Calculated properties

1. Ca2ScSbO6 in P21/c: r²SCAN with the gap of HSE06, with independent particles largest principal refractive index in the long-wavelength limit 1.90, E0 (Wemple-DiDomenico model) 10.6 eV
2. double perovskite NaLa2TaO6: r²SCAN with the gap of HSE06, with independent particles largest principal refractive index in the long-wavelength limit 2.01, E0 (Wemple-DiDomenico model) 9.8 eV
3. Al2SiTe in Pna21: r²SCAN with the gap of HSE06, with independent particles largest principal refractive index in the long-wavelength limit 3.10, E0 (Wemple-DiDomenico model) 4.2 eV
4. Cd2GeTe4 in I-4: r²SCAN+rVV10 with the gap of HSE06, with independent particles largest principal refractive index in the long-wavelength limit 3.10, E0 (Wemple-DiDomenico model) 3.5 eV
5. gamma-Bi2MoO6, gap: G0W0: r²SCAN with the gap of G0W0@r²SCAN, with independent particles largest principal refractive index in the long-wavelength limit 2.37, E0 (Wemple-DiDomenico model) 7.3 eV